DFT (r2SCAN) run on Hf2NiC (space group Cmcm), (001) facet, 10.1 Å thick film finished: work function Φ = 3.70 eV